Simulation summary

Within r²SCAN+rVV10, Bi_Ba substitutional defect at the 180° DW on (100) in tetragonal BaTiO3 (biaxially clamped to SrTiO3 along a and b, defect charge state +1, located at (0, 0, 0) of the paraelectric parent cell, periodic wall area 65 Å² per defect, wall moved without bending) (remark: not checked against measurements) is found to have a domain-wall motion barrier without the defect, for the same wall area of 0.296 eV.
Within r²SCAN on r²SCAN+rVV10 geometries, Hf in place of Al at the 180° domain wall on (21-30) in wurtzite AlN (an IDB* with a kink every 2½ cells, whose step moves those kinks, at +4% biaxial strain across the polar axis, charge +1, one defect per 83 Å² of wall) (remark: not checked against measurements) is found to have a domain-wall motion barrier without the defect, for the same wall area of 0.678 eV.
Within HSE06 on r²SCAN+rVV10 geometries, Ta dopant on the Hf site at the 180° (010) domain wall in orthorhombic Pca2_1 HfO2 (Pbca-like wall, tetragonal mode reversed, polar layers in registry, charge state +1, defect at (0, 0, 0) in the nonpolar parent cell, one defect per 53 Å² of wall, wall motion with O passing through the cation plane) (remark: not checked against measurements) is found to have a domain-wall motion barrier without the defect, for the same wall area of 0.930 eV.
Within LDA on r²SCAN+rVV10 geometries, Co_Zn substitutional defect at the 180° DW on (21-30) in wz-ZnO (kinked IDB*, kink spacing 2½ cells, migrating by kink motion, charge state 0, one defect per 89 Å² of wall) (remark: not checked against measurements) is found to have a domain-wall motion barrier without the defect, for the same wall area of 0.524 eV.
Within HSE06 on r²SCAN+rVV10 geometries, an Al_Hf–V_O pair at the 180° domain wall lying in the (010) plane of the polar o-phase (Pca2₁) of Hf0.5Zr0.5O2 (unchanged tetragonal pattern, no offset of the polar layers, alternating (001) cation layers, defect complex of charge +1 at (0, 0, 0) and (-0.25, -0.25, 0.25) in the nonpolar parent's unit cell, 3-coordinated O site, one complex per 53 Å² of domain wall, wall propagating by O shifts within the same cation tetrahedron) (remark: not checked against measurements) is found to have a domain-wall motion barrier without the defect, for the same wall area of 0.145 eV.
La dopant on the Hf site at the 180° (100) domain wall in orthorhombic Pca2_1 HfO2 (tetragonal mode preserved across the wall, polar layers in registry, charge state -1, defect at (0, 0, 0) in the nonpolar parent cell, one defect per 51 Å² of wall, wall motion with O remaining inside its cation tetrahedron) was studied in PBEsol on r²SCAN+rVV10 geometries (remark: not checked against measurements; depends on the cell's width), where its domain-wall motion barrier without the defect, for the same wall area equals 0.321 eV.
an Y_Hf–V_O pair at the 180° domain wall lying in the (100) plane of the polar o-phase (Pca2₁) of Hf0.5Zr0.5O2 (with the tetragonal pattern reversed and the polar layers in register, cations ordered in planes that alternate along c, charge +1, defect at (0, 0, 0) and (0.25, -0.25, 0.25) of the non-polar parent's cell, 3-fold O site, one defect per 51 Å² of wall, wall moving with oxygen crossing the cation plane) was studied in LDA on r²SCAN+rVV10 geometries (remark: not checked against measurements), where its domain-wall motion barrier without the defect, for the same wall area equals 0.138 eV.
a vacant O site at the 180° domain wall lying in the (100) plane of the polar o-phase (Pca2₁) of HfO2 (with the tetragonal pattern reversed and the polar layers in register, charge +2, defect at (0.25, 0.75, 0.25) of the non-polar parent's cell, 3-fold O site, one defect per 51 Å² of wall, wall moving with oxygen crossing the cation plane) was studied in PBEsol on r²SCAN+rVV10 geometries (remark: not checked against measurements), where its domain-wall motion barrier without the defect, for the same wall area equals 0.103 eV.